{"compound": "MgSiO3 post-perovskite", "space_group": "Cmcm", "system": "-3% biaxial strain in the (001) plane", "method": "PET-OMAD-S (machine-learned potential)", "E(ε) − E(0) [meV atom⁻¹]": 24.80, "average in-plane stress (tensile positive) [GPa]": -17.19}